Simulation summary

According to HSE06+D3, LiSbS2 [Pnma, #62] has a calculated minimum direct energy gap of 2.390 eV and a median photon energy of the optical transitions of 5.309 eV.
According to LDA, CTe2 [Pbcn, #60] has a calculated minimum direct energy gap of 0.991 eV.
At the GW (G0W0@PBEsol) level, C51H33Cl3O4S4 [P1] shows a calculated minimum direct energy gap of 4.631 eV.
According to DSH, CFN [I4mm] has a calculated minimum direct energy gap of 11.34 eV.